Calculated properties

[GGA-PBE] hexagonal CaCo6As4 (P-6m2): unit-cell edge length a = 6.836 angstrom, lattice constant c = 3.637 angstrom
[GGA-PBEsol] K2ClBr (C2/m): unit-cell edge length a = 15.00 angstrom, b = 4.524 angstrom, lattice constant c = 7.854 angstrom, density = 2.449 g cm⁻³, mean nearest-neighbour distance = 3.171 angstrom, conventional unit-cell parameter β = 100.1 deg
[GGA-PBE] trigonal Be4MoCr (P-3m1): unit-cell edge length a = 4.350 angstrom, lattice constant c = 7.120 angstrom
[rev-vdW-DF2] trigonal ordered MoS0.5Se1.5 (P3m1), +2% isotropic strain within the (0001) plane: unit-cell edge length a = 3.333 angstrom, lattice constant c = 12.73 angstrom, density = 6.251 g cm⁻³, mean nearest-neighbour distance = 2.512 angstrom, smallest first-neighbour distance of molybdenum = 2.441 angstrom, longest center-to-vertex distance in the Mo coordination polyhedron = 2.555 angstrom
[GGA-PBEsol] HfZrO3Te, nanosheet, uniaxial strain εxx = +2%, x ∥ shortest lattice vector: unit-cell edge length a = 3.276 angstrom, b = 3.969 angstrom, mean nearest-neighbour distance = 2.169 angstrom, thickness excluding van der Waals radii = 5.647 angstrom, smallest first-neighbour distance of zirconium = 2.093 angstrom, longest center-to-vertex distance in the Zr coordination polyhedron = 2.292 angstrom
[GGA-PBEsol] TiMg (R-3m): unit-cell edge length a = 2.884 angstrom, lattice constant c = 15.46 angstrom, density = 3.228 g cm⁻³, mean nearest-neighbour distance = 2.884 angstrom, shortest Ti–X distance (X any atom) = 2.884 angstrom
[GGA-PBE] monoclinic Zn2SnGeN4 (Pc), -0.5% isotropic strain within the (010) plane: unit-cell edge length a = 5.372 angstrom, b = 6.695 angstrom, lattice constant c = 5.670 angstrom, density = 6.157 g cm⁻³, mean nearest-neighbour distance = 1.965 angstrom, smallest first-neighbour distance of zinc = 2.027 angstrom
[GGA-PBEsol] orthorhombic Ti2MoN3 (Immm): unit-cell edge length a = 2.961 angstrom, b = 4.230 angstrom, lattice constant c = 9.077 angstrom, density = 6.826 g cm⁻³, mean nearest-neighbour distance = 2.090 angstrom
[rev-vdW-DF2] hexagonal BN, ε_[11-20] = +2.4%, uniaxial: unit-cell edge length a = 2.517 angstrom, lattice constant c = 6.596 angstrom, density = 2.245 g cm⁻³, mean nearest-neighbour distance = 1.451 angstrom, smallest first-neighbour distance of boron = 1.451 angstrom, longest center-to-vertex distance in the B coordination polyhedron = 1.471 angstrom [measured: unstrained BN (hexagonal, P63/mmc): density = 2.27 g/cm³ (ceramic, sintered); unstrained BN (hexagonal, graphite-like, P63/mmc): a = 2.504, c = 6.674 Å]
[PBE+D3(BJ)] orthorhombic ordered W0.25Mo0.75S2 (Pmm2), -2% isotropic strain within the (010) plane: unit-cell edge length a = 3.086 angstrom, b = 12.17 angstrom, lattice constant c = 5.347 angstrom, density = 6.022 g cm⁻³, mean nearest-neighbour distance = 2.388 angstrom, smallest first-neighbour distance of molybdenum = 2.386 angstrom
[GGA-PBEsol] HfTiSi2 (P21/m): unit-cell edge length a = 5.100 angstrom, b = 3.685 angstrom, lattice constant c = 6.674 angstrom, density = 7.482 g cm⁻³, mean nearest-neighbour distance = 2.516 angstrom, conventional unit-cell parameter β = 91.03 deg
[GGA-PBEsol] monoclinic ordered Sc0.5In0.5N (Pm): unit-cell edge length a = 5.601 angstrom, b = 3.243 angstrom, lattice constant c = 7.856 angstrom, density = 6.556 g cm⁻³, mean nearest-neighbour distance = 2.252 angstrom, conventional unit-cell parameter β = 90.16 deg
[GGA-PBE] orthorhombic BaPbPI (Pmm2): unit-cell edge length a = 4.392 angstrom, b = 5.250 angstrom, lattice constant c = 8.490 angstrom, density = 4.262 g cm⁻³, mean nearest-neighbour distance = 2.994 angstrom, smallest first-neighbour distance of phosphorus = 2.752 angstrom
[GGA-PBEsol] 2H-CuInO2 (P63/mmc): unit-cell edge length a = 3.298 angstrom, lattice constant c = 11.51 angstrom, density = 6.444 g cm⁻³, mean nearest-neighbour distance = 1.911 angstrom
[r²SCAN] monoclinic ScLuAl2O6 (P21/c), 3 GPa: unit-cell edge length a = 8.188 angstrom, b = 5.156 angstrom, lattice constant c = 5.172 angstrom, density = 5.635 g cm⁻³, mean nearest-neighbour distance = 1.839 angstrom, smallest first-neighbour distance of aluminum = 1.728 angstrom
[r²SCAN] orthorhombic Ba2Ta2O7 (Imma), +1.5% isotropic strain within the (010) plane: unit-cell edge length a = 7.767 angstrom, b = 10.56 angstrom, lattice constant c = 8.102 angstrom, density = 7.481 g cm⁻³, mean nearest-neighbour distance = 2.093 angstrom, smallest first-neighbour distance of tantalum = 1.944 angstrom
[GGA-PBEsol] tetragonal WGeSi (P4mm): unit-cell edge length a = 3.254 angstrom, lattice constant c = 16.03 angstrom, density = 11.14 g cm⁻³, mean nearest-neighbour distance = 2.617 angstrom
[GGA-PBEsol] trigonal LaYO3 (P-3m1): unit-cell edge length a = 3.777 angstrom, lattice constant c = 11.83 angstrom, density = 6.266 g cm⁻³, mean nearest-neighbour distance = 2.333 angstrom, smallest first-neighbour distance of yttrium = 2.240 angstrom, longest center-to-vertex distance in the Y coordination polyhedron = 2.247 angstrom
[r²SCAN] rhombohedral ordered Mg0.5Zn0.5O (R3m), -1.2% isotropic strain within the (0001) plane: unit-cell edge length a = 3.189 angstrom, lattice constant c = 15.85 angstrom, density = 4.344 g cm⁻³, mean nearest-neighbour distance = 1.958 angstrom, smallest first-neighbour distance of zinc = 1.964 angstrom, longest center-to-vertex distance in the Zn coordination polyhedron = 1.973 angstrom
[PBE+D3(BJ)] tetragonal NbCl5 (I4/m): unit-cell edge length a = 8.017 angstrom, lattice constant c = 4.960 angstrom, density = 2.814 g cm⁻³, mean nearest-neighbour distance = 2.346 angstrom, shortest Nb–X distance (X any atom) = 2.319 angstrom [measured: NbCl5 (C2/m): density = 2.75 g/cm³ (298 K)]
[GGA-PBEsol] trigonal Cu2GaAlO4 (P-3m1), -2% isotropic strain within the (0001) plane: unit-cell edge length a = 2.853 angstrom, lattice constant c = 11.45 angstrom, density = 5.917 g cm⁻³, mean nearest-neighbour distance = 1.872 angstrom, smallest first-neighbour distance of copper = 1.850 angstrom, longest center-to-vertex distance in the Cu coordination polyhedron = 1.856 angstrom
[PBE+D3(BJ)] W3MoS4Se4 (P3m1), +1.2% uniaxial strain along [1-100]: unit-cell edge length a = 3.241 angstrom, lattice constant c = 24.88 angstrom, density = 8.069 g cm⁻³, mean nearest-neighbour distance = 2.460 angstrom, smallest first-neighbour distance of tungsten = 2.413 angstrom, longest center-to-vertex distance in the W coordination polyhedron = 2.540 angstrom
[GGA-PBE] γ-Ta5Si3: unit-cell edge length a = 7.525 angstrom, lattice constant c = 5.275 angstrom, density = 12.70 g cm⁻³, mean nearest-neighbour distance = 2.611 angstrom, smallest first-neighbour distance of silicon = 2.603 angstrom, longest center-to-vertex distance in the Si coordination polyhedron = 3.070 angstrom [measured: a = 7.47, c = 5.23 Å (D8_8), density = 13060 kg/m³ (hexagonal)]
[GGA-PBE] gamma-MoC (P-6m2): unit-cell edge length a = 2.912 angstrom, lattice constant c = 2.824 angstrom, density = 8.642 g cm⁻³, mean nearest-neighbour distance = 2.196 angstrom [measured: a = 2.901 Å (γ, hexagonal), density = 8.65 g/cm³ (γ, hexagonal)]
[PBE+U] monoclinic YRu2VO7 (C2/c): unit-cell edge length a = 9.967 angstrom, b = 9.956 angstrom, lattice constant c = 7.053 angstrom, conventional unit-cell parameter β = 134.6 deg
[GGA-PBEsol] 4H-SiC (P63mc), -3% isotropic strain within the (0001) plane: unit-cell edge length a = 2.987 angstrom, lattice constant c = 10.15 angstrom, density = 3.395 g cm⁻³, mean nearest-neighbour distance = 1.845 angstrom, smallest first-neighbour distance of silicon = 1.844 angstrom, longest center-to-vertex distance in the Si coordination polyhedron = 1.885 angstrom [measured: unstrained SiC (4-layer polytype, P63mc): density = 3.21 g/cm³ (ceramic, sintered, mixed 4H/6H, powder with 0.6 wt% O); unstrained SiC (4H, P63mc): a = 3.07 Å (300 K)]
[GGA-PBEsol] monoclinic ZrPdCo2Si4 (Pm), 8 GPa: unit-cell edge length a = 4.245 angstrom, b = 4.041 angstrom, lattice constant c = 6.040 angstrom, density = 6.861 g cm⁻³, mean nearest-neighbour distance = 2.308 angstrom
[GGA-PBEsol] NiSi2 (I4/mcm), +2.4% biaxial strain in the (001) plane: unit-cell edge length a = 5.640 angstrom, lattice constant c = 4.782 angstrom, density = 5.016 g cm⁻³, mean nearest-neighbour distance = 2.428 angstrom, smallest first-neighbour distance of nickel = 2.391 angstrom, longest center-to-vertex distance in the Ni coordination polyhedron = 2.446 angstrom [measured: unstrained NiSi2 (cubic, Fm-3m): density = 4.89 g/cm³]
[r²SCAN] cubic SrTiO3, -4.5% isotropic strain within the (111) plane: unit-cell edge length a = 3.833 angstrom, density = 5.433 g cm⁻³, mean nearest-neighbour distance = 2.061 angstrom, smallest first-neighbour distance of strontium = 2.638 angstrom, longest center-to-vertex distance in the Sr coordination polyhedron = 2.780 angstrom, lattice strain Δd/d0 of the (111) planes = 3.113 % [measured: unstrained SrTiO3 (Pm-3m): a = 3.91 Å (single crystal, 298 K, (110)-oriented substrate, X-ray diffraction); unstrained SrTiO3 (cubic, Pm-3m): density = 5.11 g/cm³]
[GGA-PBEsol] ZrTa2C3 (P-3m1): unit-cell edge length a = 3.188 angstrom, lattice constant c = 7.824 angstrom, density = 11.80 g cm⁻³, mean nearest-neighbour distance = 2.240 angstrom
[GGA-PBEsol] tetragonal Cu10Hg2Sb4S13 (I-42m), -1% isotropic strain within the (001) plane: unit-cell edge length a = 10.18 angstrom, lattice constant c = 10.79 angstrom, density = 5.759 g cm⁻³, mean nearest-neighbour distance = 2.292 angstrom, smallest first-neighbour distance of copper = 2.221 angstrom, longest center-to-vertex distance in the Cu coordination polyhedron = 2.282 angstrom
[GGA-PBEsol] Co7Cu3 (Amm2), -1% uniaxial strain along [010]: unit-cell edge length a = 4.017 angstrom, b = 2.430 angstrom, lattice constant c = 21.72 angstrom, density = 9.447 g cm⁻³, mean nearest-neighbour distance = 2.426 angstrom, smallest first-neighbour distance of cobalt = 2.419 angstrom